Simulation summary

Within r2SCAN, trigonal PtCaGe [P31m] is found to have a density of states N(E) averaged over approximately E_F ± 0.4 eV of 0.403 states/eV per atom.

Within HSE06, tetragonal LaBa8 [I4/mmm] is found to have a density of states N(E) averaged over approximately E_F ± 0.4 eV of 1.503 states/eV per atom.

Sb substituting for Cr in C15 NbCr2 [Fd-3m] (1 in 16) was studied in rMS-RPBEl, where its density of states N(E) averaged over approximately E_F ± 0.4 eV equals 0.955 states/eV per atom.

tetragonal In4AgY5 [P4/mmm] was studied in PBEsol, where its density of states N(E) averaged over approximately E_F ± 0.4 eV equals 0.712 states/eV per atom.

Within r2SCAN, Sc2Ge2Te5 [R3m] is found to have a density of states N(E) averaged over approximately E_F ± 0.4 eV of 0.182 states/eV per atom.

Within r2SCAN, Rh substituting for Co (next to 6 Co, 5 Ni and 1 Pd) in Co3PdNi4 [Pm] (1 in 12) is found to have a density of states N(E) averaged over approximately E_F ± 0.4 eV of 0.962 states/eV per atom, a spin polarization near E_F of -70.88 %, a net spin magnetic moment per cell of 34.99 μB and a highest spin moment of any atom of 2.050 μB.

Within AM05, a neutral Ru-site vacancy in trigonal BiRu2O6 [P-31m] (supercell of 27 atoms) is found to have a density of states N(E) averaged over approximately E_F ± 0.4 eV of 0.643 states/eV per atom.

Within r²SCAN+rVV10, a neutral O interstitial in NbTi3O8 [C2/m] (36-atom cell) is found to have a density of states N(E) averaged over approximately E_F ± 0.4 eV of 0.315 states/eV per atom.

Within r2SCAN, a neutral Zn vacancy (site 3 of 4) in Ta3MoZn8 [P3m1] (36-atom cell) is found to have a density of states N(E) averaged over approximately E_F ± 0.4 eV of 0.436 states/eV per atom.

Ag incorporated on the Pt sublattice (next to 3 Al, 3 Cu and 6 Pt) in rhombohedral Al2Cu2Pt3 [R3m] (8.33% Ag-doped) was studied in r2SCAN, where its density of states N(E) averaged over approximately E_F ± 0.4 eV equals 0.393 states/eV per atom.

Within HSE06, Zr incorporated on the Ti sublattice in monoclinic ordered Hf0.75Ti0.25C [C2/m] (1 out of 6) is found to have a density of states N(E) averaged over approximately E_F ± 0.4 eV of 0.102 states/eV per atom.

Within r2SCAN, a neutral Mg-on-Al antisite in Mg4La5Al [P4/mmm] (40-atom cell) is found to have a density of states N(E) averaged over approximately E_F ± 0.4 eV of 0.940 states/eV per atom.

Mo incorporated on the Bi sublattice (site 2 of 3) in monoclinic Bi2Sc3Se [C2/m] (1 out of 12) was studied in r²SCAN-L, where its density of states N(E) averaged over approximately E_F ± 0.4 eV equals 0.357 states/eV per atom.

Within PBEsol, Ru3Co4Ag [P1] is found to have a density of states N(E) averaged over approximately E_F ± 0.4 eV of 1.207 states/eV per atom, a spin polarization near E_F of -18.58 % and a highest spin moment of any atom of 1.633 μB.

Vanadium incorporated on the Ti sublattice (site 2 of 2) in orthorhombic Bi4Ti3Ca [Fmmm] (1 out of 12) was studied in PBEsol, where its density of states N(E) averaged over approximately E_F ± 0.4 eV equals 0.526 states/eV per atom.

A neutral Mg antisite on the Pd site (site 3 of 4) in tetragonal Pd9FeMg2 [P4/mmm] (supercell of 48 atoms) was studied in BEEF-vdW, where its density of states N(E) averaged over approximately E_F ± 0.4 eV equals 0.812 states/eV per atom, its spin polarization near E_F equals -18.45 % and its highest spin moment of any atom equals 3.195 μB.